DFT results

- BN (space group F-43m), interstitial H, charge 0, C3v symmetry, local vibrational mode: the only one, mainly a stretch of N-H: HSE06 at r²SCAN's lattice (remark: rough, as the stretch pulls hard on its neighbours) harmonic vibrational frequency (96-site supercell, single k-point) 2783 cm⁻¹
- Ir(111) with no preadsorbed species, band of the Ir-Si stretch of Si bonded to three C and Ir (mixed with the skeletal bend at Si bonded to three C and Ir; one mode per cell) at the reacting site after the step SiHMe3 → SiMe3* + H*, cell area 1.0 nm²: rev-vdW-DF2 (remark: such values missed their lab check in r2SCAN+rVV10; the product may have lower forms) harmonic frequency 300 cm⁻¹
- β-Si3N4(0001) with 6.0 NH2 and 6.0 NH per nm², loss peak (mostly the scissor of NH2 bonded to Si) in the infrared difference spectrum (after less before, reacting groups only, field normal to the surface, 20 cm-1 line width) of the step Ru(dmbd)(CO)3 → Ru(dmbd)(CO)2* + CO (dmbd = 2,3-dimethylbutadiene), 1.5 nm² cell: r²SCAN+rVV10 (remark: such values missed their lab check in r2SCAN+rVV10; the product may have lower forms) harmonic frequency 1536 cm⁻¹
- sphalerite (ZnS), (H_i + H_i) complex, charge 0, D2d symmetry, local vibrational mode: the highest of 4, mainly a stretch of H-H: RPBE at r²SCAN's lattice harmonic vibrational frequency (64-site supercell, single k-point) 4194 cm⁻¹
- zinc-blende AlAs, (O_As + O_As) complex, charge +2, C2v symmetry, local vibrational mode: the 10th highest of 10 found about its light atoms, in a phonon gap: r2SCAN (remark: its lab check passed, but had no case like this; further local modes may be missing) harmonic vibrational frequency 235 cm⁻¹, ω_harm (¹⁸O substituted for ¹⁶O at both defect O atoms) 233 cm⁻¹
- a-InGaZnO4 surface at a coverage of 6.9 OH/nm², band of the umbrella of CH3 bonded to Si (2 modes per cell) at the reacting site before the step O-H* + O-SiMe2(NMe2)* → (O)2SiMe2* + HNMe2 (earlier: SiMe2(NMe2)2 binds at O-H and loses NMe2 as HNMe2), cell area 1.2 nm²: rev-vdW-DF2 (remark: such values missed their lab check in r2SCAN+rVV10; one small patch, and a learned potential made the glass) mean harmonic wavenumber weighted by IR intensity 1243 cm⁻¹
- α-cristobalite SiO2(101) surface with 4.9 single silanol groups per nm², band of the bend of OH bonded to Si (mixed with the Si-O stretch of OH bonded to Si; the lower in wavenumber of 2 such; one mode per cell) at the reacting site after the step O-HfCl3* + H2O2 → O-HfCl2(OOH)* + HCl (earlier: HfCl4 binds at O-H and loses Cl as HCl), cell area 1.6 nm²: HSE06-D3(BJ) (remark: such values missed their lab check in r2SCAN+rVV10; the product may have lower forms) harmonic frequency 880 cm⁻¹
- AlN(10-10) with 1 ML OH atop surface Al and 1 ML H atop surface N (one per site), band of the O-H stretch of OH bonded to Al (one mode per cell) at the reacting site after the step O-H* + HfCl4 → O-HfCl3* + HCl, cell area 0.9 nm²: PBEsol (remark: the product may have lower forms) harmonic frequency 3715 cm⁻¹
- hydroxylated m-HfO2(-111) with 2.3 terminal and 2.3 bridging OH groups per nm², band of the bend of OH bonded to Ga and Hf (mixed with the rock of CH3 bonded to C; the higher in wavenumber of 2 such; one mode per cell) at the reacting site after the step O-H* + GaEt3 → O-GaEt2* + C2H6, cell area 1.3 nm²: r²SCAN+rVV10 (remark: such values missed their lab check in r2SCAN+rVV10; the product may have lower forms) harmonic frequency 952 cm⁻¹, ν̃_harm with H replaced by ²H 709 cm⁻¹
- bixbyite In2O3 (space group Ia-3, #206), (O_i + Hf_In) complex, charge -1, C1 symmetry, local vibrational mode: the 3rd highest of 5, mostly of atoms other than the defect's O: PBEsol at r²SCAN's lattice (remark: its lab check passed, but had no case like this; may lie within the host's longitudinal optical band) harmonic vibrational frequency (80-site supercell, single k-point) 662 cm⁻¹
- W(110) with no preadsorbed species, band of the symmetric Ru-C stretch of CH bonded to two C and Ru (mixed with the symmetric W-Ru stretch of Ru bonded to five C and four W; one mode per cell) at the reacting site after the step RuCp2 → Ru(C5H5)* + C5H5*, cell area 1.1 nm²: PBEsol (remark: such values missed their lab check in r2SCAN+rVV10; the product may have lower forms) harmonic frequency 317 cm⁻¹
- Ru(0001) with no preadsorbed species, band of the antisymmetric C-H stretch of CH3 bonded to C (4 modes per cell) at the reacting site after the step ZnEt2 → ZnEt* + Et*, cell area 1.0 nm²: rev-vdW-DF2 (remark: such values missed their lab check in r2SCAN+rVV10; the product may have lower forms) mean harmonic wavenumber weighted by IR intensity 2962 cm⁻¹
- cubic InP (space group F-43m, #216), (H_i + Mg_In) complex, charge 0, C3v symmetry, local vibrational mode: the 4th highest of 8, mostly of atoms other than the defect's H and Mg: r2SCAN (remark: the cell may be too small; may lie within the host's longitudinal optical band) harmonic vibrational frequency 346 cm⁻¹
- hydroxylated hexagonal La2O3(0001) surface with 10.0 OH/nm², gain peak (mostly the antisymmetric deformation of CH3 bonded to Si) in the infrared difference spectrum (after less before, reacting groups only, field normal to the surface, 20 cm-1 line width) of the step O-H* + SiMe3(NMe2) → O-SiMe3* + HNMe2, cell area 1.2 nm²: r²SCAN+rVV10 (remark: such values missed their lab check in r2SCAN+rVV10; one of several forms of this termination; the product may have lower forms) harmonic frequency 1453 cm⁻¹
- clean Si(001)-2×1, band of the bend of SiH bonded to three Si (2 modes per cell) at the reacting site after the step SnH4(g) → SnH3* + H* (at neighbouring atoms of two dimers in one row (bare Si and bare Ge)), 2.4 nm² cell: r²SCAN+rVV10 (remark: the product may have lower forms) mean harmonic wavenumber weighted by IR intensity 606 cm⁻¹, ν̃_harm with H replaced by ²H 449 cm⁻¹
- diamond-cubic Ge, (F_i + C_Ge) complex, at the measured lattice, charge -1, C2v symmetry, local vibrational mode: the highest of 3: HSE06 (remark: the cell may be too small) harmonic vibrational frequency (64-site supercell, single k-point) 578 cm⁻¹
- bare Mo(110), band of the antisymmetric stretch of H bonded to Mo and Si (mixed with the symmetric stretch of H bonded to Mo and Si; one mode per cell) at the reacting site after the step SiH3* → SiH2* + H* (earlier: SiH4 dissociates at its bond to H), 1.1 nm² cell: PBEsol (remark: such values missed their lab check in r2SCAN+rVV10; the product may have lower forms) harmonic frequency 990 cm⁻¹
- hexagonal GaN, (F_N + Be_Ga) complex, charge +1, Cs symmetry, local vibrational mode: the 3rd highest of 5, in a phonon gap: r2SCAN (remark: its lab check passed, but had no case like this) harmonic vibrational frequency 466 cm⁻¹
- α-Al2O3(0001) (hydroxylated, bridging OH: 15.3 nm⁻²), band of the O-H stretch of hydrogen-bonded OH bonded to two Al and Ru (the higher in wavenumber of 2 such; one mode per cell) at the reacting site after the step O-H* + RuCp2 → O-Ru(C5H5)* + CpH, cell area 1.4 nm²: PBEsol (remark: such values missed their lab check in r2SCAN+rVV10; the product may have lower forms) harmonic frequency 3442 cm⁻¹
- hydroxylated anatase TiO2(001), with 4.7 terminal OH per nm², band of the bend of OH bonded to Ti (mixed with the Ti-O stretch of OH bonded to Ti; the 4th highest in wavenumber of 4 such; one mode per cell), cell area 1.3 nm²: rev-vdW-DF2 (remark: such values missed their lab check in r2SCAN+rVV10; the real surface's full reconstruction is left out; less sure, as it couples to atoms that were held) harmonic frequency 604 cm⁻¹
- zircon-type HfSiO4, (V_Hf + Si_Hf) complex, charge -4, C2 symmetry, local vibrational mode: the highest of 3 found about its light atoms, in a phonon gap: HSE06 at r²SCAN's lattice (remark: its lab check passed, but had no case like this) harmonic vibrational frequency 787 cm⁻¹
- Cu(111) with no preadsorbed species, band of the antisymmetric Mo-Cl stretch of Cl bonded to Cu and Mo (one mode per cell) at the reacting site after the step MoO2Cl2 → MoOCl2* + O*, cell area 0.9 nm²: rev-vdW-DF2 (remark: such values missed their lab check in r2SCAN+rVV10; the product may have lower forms) harmonic frequency 363 cm⁻¹
- Rh(111) with no preadsorbed species, band of the scissor of CH2 bonded to C and two Rh (mixed with the antisymmetric deformation of CH3 bonded to C; one mode per cell) at the reacting site before the step Et* + H* → C2H6 (earlier: C2H6 dissociates at a bond to H), cell area 1.0 nm²: rev-vdW-DF2 (remark: such values missed their lab check in r2SCAN+rVV10) harmonic frequency 1397 cm⁻¹
- tetragonal GeO2, (N_O + Al_Ge) complex, charge +4, C1 symmetry, local vibrational mode: the highest of 4 found about its light atoms: HSE06 at r²SCAN's lattice (remark: its lab check passed, but had no case like this; the defect has a further local mode, which wasn't calculated; further local modes may be missing) harmonic vibrational frequency 1364 cm⁻¹
- TiN(111) with a full layer of O on the sites of the next N layer and H on one O in three, band of the bend of OH bonded to three Ti (the lower in wavenumber of 2 such; 5 modes per cell), cell area 0.9 nm²: rev-vdW-DF2 (remark: such values missed their lab check in r2SCAN+rVV10; an idealized termination) mean harmonic wavenumber weighted by IR intensity 613 cm⁻¹
- 2H-WS2, (H_i + N_S) complex, 2H polytype, at the measured lattice, charge 0, C3v symmetry, local vibrational mode: the 3rd highest of 4: r2SCAN harmonic vibrational frequency 628 cm⁻¹, harmonic LVM frequency ω after D-for-H substitution at the defect 608 cm⁻¹, ν̃_harm (¹⁴N → ¹⁵N at the defect's N) 610 cm⁻¹
- m-ZrO2, (N_O + Hf_Zr) complex, charge +2, at a 3-fold site of O, C1 symmetry, local vibrational mode: the only one, mainly a stretch of O-N: r2SCAN (remark: its lab check passed, but had no case like this) harmonic vibrational frequency 991 cm⁻¹, ν̃_harm (¹⁴N → ¹⁵N at the defect's N) 973 cm⁻¹, harmonic vibrational frequency with ¹⁸O substituted for ¹⁶O at an O site 1.39 Å from the defect N atom 967 cm⁻¹